{"formula": "bare C54-TiSi2(001) versus amorphous HfO2 with 6.7 OH per nm²", "case": "initial uptake of tetrakis(dimethylamido)hafnium after the inhibitor (dimethylamino)trimethylsilane (100 Pa; a full layer wherever it stays), precursor at 10 Pa", "xc": "transition-state theory on r2SCAN+rVV10 (no better than guessing on published processes)", "remark": "this method missed its lab check on sticking probabilities; first steps on ideal surfaces, not a film's selectivity; one patch of a glass that a learned potential made; the limits are for a further step that takes 1 s or no time; the slab has a lower form; this approach missed its lab check on selectivity; uptake on HfO2 is rough; uptake on TiSi2(001) is rough", "lower bound on log10 of the TiSi2(001):HfO2 uptake-rate ratio at 150 °C": -11.4, "lower bound on log10 of the TiSi2(001):HfO2 uptake-rate ratio at 250 °C": -9.1, "log10 of the TiSi2(001)/HfO2 uptake rate ratio, upper limit, at 150 °C": 1.6, "log10 of the TiSi2(001)/HfO2 uptake rate ratio, upper limit, at 250 °C": 1.5}